First-principles data

At the rigid-ion Morse (force field) level, ilmenite MgSnO₃ shows a lowest optical phonon at the zone centre (negative if imaginary) of 166.2 cm⁻¹. According to r2SCAN, In₂AlAsSb₂ (P3m1) (-1% (0001) biaxial strain) has a lowest optical phonon at the zone centre (negative if imaginary) of 25.42 cm⁻¹.